First-principles data

HISS predicts that iridium replacing aluminum in α-alumina (R-3c, #167) (spin magnetic moments of 0 and 1 μB in charge states 0 and -1, respectively) (remark: this method missed its lab check) has a (0/-) CTL above the VBM of 7.02 eV and a (0/-) CTL below the CBM of 2.43 eV.
HISS predicts that the zirconium–vacancy complex (Zr_Hf–Va_O) in baddeleyite-type hafnium oxide (O site type: 4 × Hf at mean 2.20 Å, spin polarization 1 μB at q = -1 and 0 μB at q = -2) (remark: the spin is unsure; this method missed its lab check) has a (-/2-) CTL above the VBM of 6.37 eV and a (-/2-) CTL below the CBM of 0.21 eV.
r²SCAN predicts that Li on Ga's site in wurtzite GaN (P63mc) (net spin 2 μB at charge 0 and 1 μB at charge -1) (remark: this method missed its lab check) has a (0/-) CTL above the VBM of 0.27 eV and a (0/-) CTL below the CBM of 2.10 eV. In the lab, GaN (wurtzite, P63mc) shows a defect level above the valence band of 0.75 eV (for Li, acceptor, Ga site).
r2SCAN+rVV10+SOC gives free-standing GaS monolayer with an S adatom (remark: the same atoms are lower as another defect; such values missed their lab check) a (+/0) CTL above the VBM of -0.11 eV, a (+/0) CTL below the CBM of 2.91 eV, a vacuum-referenced (+1/0) charge transition level of -6.60 eV, a (0/-) CTL above the VBM of 3.00 eV, a (0/-) CTL below the CBM of -0.20 eV and a vacuum-referenced (0/-1) charge transition level of -3.49 eV.